Calculated properties

At the PET-OMAD-S (machine-learned potential) level, TiCu2Al4 intermetallic in #160 shows a shear modulus (Hill average) of 41.22 GPa, a Young's modulus (Hill average) of 108.7 GPa, an elastic constant C11 of 147.1 GPa, an elastic constant C12 of 69.79 GPa, an elastic constant C13 of 69.14 GPa and an elastic constant C33 of 193.7 GPa.

According to PET-OMat-S (machine-learned potential), Fe4CoIr7 in Cmmm (remark: not the ground state) has a shear modulus (Hill average) of 127.5 GPa, a Young's modulus (Hill average) of 299.7 GPa, a highest zone-centre vibration of the computed cell of 249.0 cm⁻¹, an energy of mixing from Fe5Ir7 and Co5Ir7 in the Cmmm structure of 1.462 meV/atom, a Poisson's ratio (Hill average) of 0.175 and a longitudinal speed of sound in a polycrystal of 4.376 km/s.

According to GGA-PBEsol, Te3SeO8 in #5 has a shear modulus (Hill average) of 24.15 GPa, a Young's modulus (Hill average) of 60.17 GPa, a highest zone-centre vibration of the computed cell of 771.6 cm⁻¹, a Poisson's ratio (Hill average) of 0.245, a longitudinal speed of sound in a polycrystal of 3.533 km/s and a transverse speed of sound in a polycrystal of 2.052 km/s.

At the PET-OMat-S (machine-learned potential) level, HfZr3Fe4Cu2 intermetallic in #1 shows a shear modulus (Hill average) of 41.16 GPa, a Young's modulus (Hill average) of 112.4 GPa, a highest zone-centre vibration of the computed cell of 271.4 cm⁻¹, an energy of mixing from Zr2Fe2Cu and Hf2Fe2Cu in the C2/c structure of 1.068 meV/atom, a Poisson's ratio (Hill average) of 0.365 and a longitudinal speed of sound in a polycrystal of 4.757 km/s.

At the PET-OMat-S (machine-learned potential) level, TaMn4Cr intermetallic in #38 shows a shear modulus (Hill average) of 94.03 GPa, a Young's modulus (Hill average) of 229.9 GPa, a highest zone-centre vibration of the computed cell of 280.2 cm⁻¹, an energy of mixing from TaCr5 and TaMn5 in the Cmmm structure of -20.82 meV/atom, a Poisson's ratio (Hill average) of 0.223 and a longitudinal speed of sound in a polycrystal of 5.119 km/s.

According to MACE-MPA-0 (machine-learned potential), Mn2Te3 (manganese telluride) in #193 has a shear modulus (Hill average) of 23.44 GPa, a Young's modulus (Hill average) of 58.04 GPa, an elastic constant C11 of 67.95 GPa, an elastic constant C12 of 19.99 GPa, an elastic constant C13 of 25.20 GPa and an elastic constant C33 of 56.16 GPa.

At the PET-MAD-S 1.6 (machine-learned potential) level, TiTa2Ru4Al intermetallic in #166 shows a shear modulus (Hill average) of 92.29 GPa, a Young's modulus (Hill average) of 237.8 GPa, an elastic constant C11 of 306.4 GPa, an elastic constant C12 of 122.3 GPa, an elastic constant C13 of 129.0 GPa and an elastic constant C33 of 312.7 GPa.

At the PET-MAD-S 1.6 (machine-learned potential) level, CuAgSb2S4 in Pmn21 shows a shear modulus (Hill average) of 18.34 GPa, a Young's modulus (Hill average) of 47.33 GPa, a highest zone-centre vibration of the computed cell of 331.0 cm⁻¹, an energy of mixing from CuSbS2 and AgSbS2 in the Pnma structure of 5.538 meV/atom, a Poisson's ratio (Hill average) of 0.291 and a longitudinal speed of sound in a polycrystal of 3.515 km/s.